Simulation summary

1. diamond cubic Si, Tiᵢ, charge +2, spin 1, about C3v symmetry, nucleus: Si with 4 Si at 2.35 to 2.36 Å, 4.51 Å from the atom with the most spin, mean of 6 alike: DD-PBE0 on HSE06 geometries (remark: the isotropic part lacks core polarization) isotropic ²⁹Si hyperfine coupling a -5.36 MHz, axial ²⁹Si hyperfine coupling b (A∥ = a + 2b) -0.21 MHz